silanol-terminated SiO2 (α-cristobalite, (101) face) with 4.9 single ≡Si–OH sites per nm², Sb atom (in C2H7NOSb; bonded to O and N, and to O of the surface) of the adsorbed product of the step O-Sb(NMe2)2* + H2O → O-Sb(NMe2)(OH)* + HNMe2 (earlier: Sb(NMe2)3 binds at O-H and loses NMe2 as HNMe2), surface coverage 0.61 nm⁻² by PBEsol ΔSCF on r2SCAN+rVV10 geometries (remark: not checked against measurements; the product may have lower forms; less sure, as electrons probably drifted into a level that the hole pulls down) => core-level Sb 3d5/2 binding-energy shift (relative to Sb bonded to 3 N in gaseous Sb(NMe2)3) 1.82 eV